According to r2SCAN on HSE06 geometries, Sb replacing La in hexagonal lanthanum oxide (charge -1, spin 1/2, about Cs symmetry, nucleus: O with 1 Sb at 2.16 Å and 3 La at 2.34 to 2.48 Å, 2.16 Å from the atom with the most spin, mean of 2 alike) (remark: this charge is never the stable one; in a test radical the isotropic part was over 25% off the all-electron value) has an isotropic ¹⁷O hyperfine coupling a of -30.7 MHz and an axial ¹⁷O hyperfine coupling b (A∥ = a + 2b) of -12.7 MHz.

At the PBEsol on HSE06 geometries level, the Si–vacancy complex (Si(Hf)–v(O)) in ordered Hf0.5Zr0.5O2 in Pc, no. 7 (polar orthorhombic phase, Hf and Zr in alternate (001) planes, charge -1, spin 1/2, on the O site with 2 Hf and 1 Zr at a mean 2.11 Å, about C1 symmetry, nucleus: O with 1 Si at 1.72 Å and 2 Zr at 2.09 to 2.22 Å, 1.72 Å from the atom with the most spin) shows an isotropic ¹⁷O hyperfine coupling a of -3.35 MHz, an axial ¹⁷O hyperfine coupling b (A∥ = a + 2b) of -3.82 MHz, a quadrupole coupling eQVzz/h of ¹⁷O of -3.18 MHz and a net spin on the atom (in its Voronoi cell) of 0.042 electrons.